Simulation summary

DFT (PBEsol) run on A15 Mo₃Al [Pm-3n], zinc dopant on an aluminum site (Zn_Al), 1 of 8 replaced finished: ΔE_sub = 0.92 eV
HSE06 hybrid DFT run on Hf2Cu3Ga [Fmmm] finished: D(E) averaged from about 0.4 eV below to about 0.4 eV above E_F = 0.548 states/eV per atom
PBEsol+D3(BJ) run on Zn2Si2PSb2As [C2] finished: ΔH_f = 0.07 eV atom⁻¹
HSE06 hybrid DFT run on PdIn₂, film with its surfaces parallel to the (111) planes, t ≈ 7 Å, outermost In atoms replaced with Zn (remark: doubtful) finished: D(E) averaged from about 0.2 eV below to about 0.2 eV above E_F = 0.304 states/eV per atom
r2SCAN meta-GGA run on Ca₂Pt₄GaSi₃ [P-4m2], neutral antisite platinum on the silicon sublattice (Pt_Si) (5-fold site), 40-atom supercell, elemental reference states finished: energy of formation = 1.22 eV
rVV10 run on UMoC₂(0 0 1) surface [Pnma], 5.5 Å slab (remark: doubtful: it includes the strain energy of another functional's geometry) finished: surface energy γ = 3.16 J m-2
HSE06 hybrid DFT run on CaPtP(11-20) surface [P-6m2], 22.1 Å slab finished: work function = 4.02 eV
v2-sregTM run on InSiS₃, neutral antisite silicon on the indium sublattice (Si_In) in a sheet, 30-atom supercell (remark: doubtful) finished: VBM depth below vacuum = 4.91 eV
DFT-LDA run on cuprite (Cu₂O), antimony dopant on a copper site (Sb_Cu), 1 of 16 replaced (remark: doubtful) finished: net magnetic moment of the simulation cell (spin only) = 0.006 μB
OFR2 run on Mg₂HfIn [P4/mmm] finished: D(E) averaged from about 0.4 eV below to about 0.4 eV above E_F = 0.443 states/eV per atom
DFT (PBEsol) run on Ba3NbFe2O9 [P-3m1], neutral Ba vacancy (site 1 of 2), 30-atom cell finished: net magnetic moment of the simulation cell (spin only) = 15.24 μB, max. atomic spin moment m_s = 2.956 μB
r2SCAN-L run on Bi₃Sb₃Se₄S₂Te₃ [P1] (remark: doubtful: it includes the strain energy of another functional's geometry) finished: E_mix (ref. Bi₆Se₄S₂Te₃ and Sb₆Se₄S₂Te₃, both P-1) = -0.300 meV/atom
r2SCAN+D3(BJ) run on YAg₈ [I4/mmm] (remark: doubtful: it includes the strain energy of another functional's geometry) finished: ΔH_f = -0.04 eV atom⁻¹
WC run on HfWRuC [P-6m2] finished: D(E) averaged from about 0.4 eV below to about 0.4 eV above E_F = 0.541 states/eV per atom
HSE06 hybrid DFT run on AgZn₂GaSe₄ [Pm], lead dopant on a gallium site (Pb_Ga), 1 of 4 replaced (remark: doubtful: it includes the strain energy of another functional's geometry) finished: ΔE_sub = 1.44 eV
DFT-LDA run on tau4-FeAl₃Si₂ [Pbcn], zinc dopant on a silicon site (Zn_Si), 1 of 8 replaced (remark: doubtful: the average over energy may be far from the value at the Fermi level itself, and can even change the other way) finished: D(E) averaged from about 0.4 eV below to about 0.4 eV above E_F = 0.295 states/eV per atom